{"formula": "Cd3HgTe8Zn4", "sg": "R3m", "case": "shear strain of +1.2% between the [0001] and [1-100] directions", "xc": "AK13", "directionally averaged hole effective mass (harmonic mean) [mₑ]": 0.295}
{"formula": "HfPbS3", "sg": "R3c", "case": "(0001) plane strained biaxially by -2.4%", "xc": "PBEsol", "directionally averaged hole effective mass (harmonic mean) [mₑ]": 0.565, "E_strain [meV atom⁻¹]": 11.55, "average of the two in-plane principal stresses (tension taken as positive) [GPa]": -3.259}
{"formula": "In2O7Ti2", "sg": "C2/m", "xc": "mBJ", "remark": "doubtful", "directionally averaged hole effective mass (harmonic mean) [mₑ]": 2.019}
{"formula": "skippenite (Bi2Se2Te)", "sg": "R-3m", "case": "+4.5% biaxial strain in the (11-20) plane", "xc": "r²SCAN+D3(BJ)", "directionally averaged hole effective mass (harmonic mean) [mₑ]": 0.441, "E_strain [meV atom⁻¹]": 20.52, "average of the two in-plane principal stresses (tension taken as positive) [GPa]": 2.121}
{"formula": "CoH6LiPb", "sg": "P3m1", "xc": "LDA", "remark": "doubtful", "directionally averaged hole effective mass (harmonic mean) [mₑ]": 2.196}
{"formula": "Br2Cl4KNiSb", "sg": "C2", "xc": "r2SCAN", "directionally averaged hole effective mass (harmonic mean) [mₑ]": 3.042, "maximum local spin moment [μB]": 1.610}
{"formula": "AgCs3Ge4", "sg": "Pmmn", "xc": "PBEsol", "directionally averaged hole effective mass (harmonic mean) [mₑ]": 0.391, "modulus of rigidity (Hill average) [GPa]": 8.79, "polycrystalline Young's modulus (Hill) [GPa]": 22.63, "Poisson's ratio from the Hill-averaged bulk and shear moduli": 0.287, "aggregate compressional wave velocity V_P [km s⁻¹]": 2.511}
{"formula": "O6PbSr2Zr", "sg": "Pmna", "xc": "PBEsol", "remark": "doubtful", "directionally averaged hole effective mass (harmonic mean) [mₑ]": 0.803}
{"formula": "AgC2N3", "sg": "Pnma", "xc": "r2SCAN", "directionally averaged hole effective mass (harmonic mean) [mₑ]": 1.226}
{"formula": "C20H13Br2Sb", "sg": "P-1", "xc": "r²SCAN+D3(BJ)", "remark": "doubtful", "directionally averaged hole effective mass (harmonic mean) [mₑ]": 7.037}
{"formula": "Ge4SeTe3", "sg": "Cm", "xc": "r2SCAN", "directionally averaged hole effective mass (harmonic mean) [mₑ]": 0.154}
{"formula": "C6H4BrNO2", "sg": "P-1", "case": "1.5 GPa", "xc": "rVV10", "directionally averaged hole effective mass (harmonic mean) [mₑ]": 2.199}
{"formula": "MgSe2Zn", "sg": "R3m", "xc": "r²SCAN+D4", "directionally averaged hole effective mass (harmonic mean) [mₑ]": 0.416}
{"formula": "Br2CuFeI2", "sg": "P1", "case": "(001) plane strained biaxially by +1%", "xc": "PBEsol", "directionally averaged hole effective mass (harmonic mean) [mₑ]": 1.259, "maximum local spin moment [μB]": 3.471, "E_strain [meV atom⁻¹]": 0.174, "average of the two in-plane principal stresses (tension taken as positive) [GPa]": 0.085}
{"formula": "WMo2S6", "case": "sheet, +4.5% biaxial strain in its plane", "xc": "rev-vdW-DF2", "directionally averaged hole effective mass (harmonic mean) [mₑ]": 1.647}
{"formula": "SeO3", "sg": "Ama2", "xc": "LDA", "directionally averaged hole effective mass (harmonic mean) [mₑ]": 2.711}
{"formula": "Ga2N5Sc3", "sg": "I-4m2", "case": "(001) plane strained biaxially by -2.4%", "xc": "SCAN+rVV10", "directionally averaged hole effective mass (harmonic mean) [mₑ]": 0.942}
{"formula": "InLaMgSe2Te", "sg": "Pm", "xc": "PBEsol", "directionally averaged hole effective mass (harmonic mean) [mₑ]": 0.649}
{"formula": "delafossite CuScO2", "sg": "R-3m", "xc": "PBEsol", "remark": "doubtful", "directionally averaged hole effective mass (harmonic mean) [mₑ]": 0.900}
{"formula": "AlO", "sg": "Imm2", "case": "(010) plane strained biaxially by -2%", "xc": "PBEsol", "directionally averaged hole effective mass (harmonic mean) [mₑ]": 1.301, "E_strain [meV atom⁻¹]": 9.425, "average of the two in-plane principal stresses (tension taken as positive) [GPa]": -5.074}
{"formula": "Ba2S2Se2Si", "sg": "P21/m", "xc": "vdW-DF-cx", "remark": "doubtful", "directionally averaged hole effective mass (harmonic mean) [mₑ]": 0.519}
{"formula": "Ag2GaS4Sc", "sg": "I-42m", "xc": "MVS", "remark": "doubtful", "directionally averaged hole effective mass (harmonic mean) [mₑ]": 1.306}
{"formula": "Cd2Hg3S6Zn", "sg": "P3m1", "xc": "TASK", "directionally averaged hole effective mass (harmonic mean) [mₑ]": 0.385}
{"formula": "Ag2HfO6Te", "sg": "Fm-3m", "xc": "r2SCAN", "directionally averaged hole effective mass (harmonic mean) [mₑ]": 1.953}